* cation-first Mg2Cd2Se3Te/In2PAs at +0.5% strain with P–Zn pairs: VASP (PBE) (remark: positive if it keeps its carrier in the second material) valence-band lineup 0.873 eV, ΔE_CB 0.265 eV
* AlIn3As4 on AlIn3As4 at +0.25% strain, cation first, with Ge–Ge pairs: our DFT code (LDA) (remark: positive if it keeps its carrier in the second material) valence-band lineup 0.326 eV, ΔE_CB -0.326 eV
* cation-first GaSb-on-AlGa3Sb4 heterojunction at a strain of +2.1%: our DFT code (LDA) (remark: positive if it keeps its carrier in the second material) valence-band lineup -0.113 eV, ΔE_CB -0.237 eV
* cation-first GaInPSb-on-InAs heterojunction at a strain of −1.5%: VASP (PBE) (remark: positive if it keeps its carrier in the second material) valence-band lineup -0.233 eV, ΔE_CB 0.328 eV
* cation-first MgCd3Se4-on-GaIn3As4 heterojunction at a strain of +0%: HSE06 with PBE spin-orbit shift and PBE potential alignment (remark: positive if it keeps its carrier in the second material) valence-band lineup 1.42 eV, ΔE_CB 0.0403 eV
* anion-first CdS/Ga3InAs3Sb interface with Ga3InAs3Sb under −1.5% strain: VASP (LAK) (remark: positive if it keeps its carrier in the second material) valence-band lineup 1.29 eV, ΔE_CB 0.180 eV
* cation-first InAs-on-AlGa3Sb4 heterojunction at a strain of −1%: HSE06 with PBE spin-orbit shift and PBE potential alignment (remark: positive if it keeps its carrier in the second material) valence-band lineup 0.497 eV, ΔE_CB -1.01 eV
* GaInP2 on Ge at +1% strain, cation first, with Ga–Sn pairs: VASP (LAK) (remark: positive if it keeps its carrier in the second material) valence-band lineup 1.38 eV, ΔE_CB -0.114 eV
* anion-first Al2In2PAs3/Al3InAs2Sb2 interface with Al3InAs2Sb2 under −2% strain: HSE06 with PBE spin-orbit shift and PBE potential alignment (remark: positive if it keeps its carrier in the second material) valence-band lineup 0.373 eV, ΔE_CB 0.0994 eV
* cation-first Ga2AsSb-on-GaInAs2 heterojunction at a strain of +2.5%: VASP (PBE) (remark: positive if it keeps its carrier in the second material) valence-band lineup -0.253 eV, ΔE_CB 0.204 eV
* cation-first In2PAs-on-AlGaSb2 heterojunction at a strain of −1%: HSE06 with PBE spin-orbit shift and PBE potential alignment (remark: positive if it keeps its carrier in the second material) valence-band lineup 0.525 eV, ΔE_CB -0.728 eV
* GaInAs2 on Ga3InAs4 at −1% strain, anion first, with Si–Si pairs: VASP (LAK) (remark: positive if it keeps its carrier in the second material) valence-band lineup -0.580 eV, ΔE_CB 0.394 eV
* cation-first Ga3InP4-on-GaAs heterojunction at a strain of −1%: VASP (PBE) (remark: positive if it keeps its carrier in the second material) valence-band lineup 0.417 eV, ΔE_CB 0.272 eV
* Si3Ge on Si under a strain of +1%: VASP (PBE) (remark: positive if it keeps its carrier in the second material) valence-band lineup -0.0968 eV, ΔE_CB 0.0431 eV
* cation-first ZnTe-on-Ga3InSb4 heterojunction at a strain of +0.25%: our DFT code (LDA) (remark: positive if it keeps its carrier in the second material) valence-band lineup 0.698 eV, ΔE_CB 0.561 eV
* cation-first GaInAsSb-on-InAs heterojunction at a strain of −1%: VASP (LAK) (remark: positive if it keeps its carrier in the second material) valence-band lineup -0.356 eV, ΔE_CB 0.0585 eV
* cation-first GaInAsSb-on-GaInAs2 heterojunction at a strain of −1%: VASP (LAK) (remark: positive if it keeps its carrier in the second material) valence-band lineup -0.536 eV, ΔE_CB -0.0349 eV
* cation-first AlInAs2-on-Al3GaAs2Sb2 heterojunction at a strain of −2%: our DFT code (LDA) (remark: positive if it keeps its carrier in the second material) valence-band lineup 0.282 eV, ΔE_CB -0.0160 eV
* cation-first CdSe-on-GaInAs2 heterojunction at a strain of +2.5%: VASP (LAK) (remark: positive if it keeps its carrier in the second material) valence-band lineup 1.14 eV, ΔE_CB -0.248 eV
* cation-first InSb-on-AlGaSb2 heterojunction at a strain of −1%: our DFT code (LDA) (remark: positive if it keeps its carrier in the second material) valence-band lineup -0.508 eV, ΔE_CB -0.431 eV
* anion-first Ga3InPAs3/Ga4As3Sb interface with Ga4As3Sb under −1% strain: VASP (LAK) (remark: positive if it keeps its carrier in the second material) valence-band lineup 0.361 eV, ΔE_CB 0.135 eV
* anion-first Al4AsSb3/GaIn3Sb4 interface with GaIn3Sb4 under +0.6% strain: VASP (PBE) (remark: positive if it keeps its carrier in the second material) valence-band lineup 0.203 eV, ΔE_CB 0.392 eV